First-principles data

Ta6VW (space group Cmmm) by r²SCAN => mean atoms-in-molecules (AIM) basin volume for Ta 17.5 Å3, mean atoms-in-molecules (AIM) basin volume for V 12.7 Å3, mean atoms-in-molecules (AIM) basin volume for W 20.9 Å3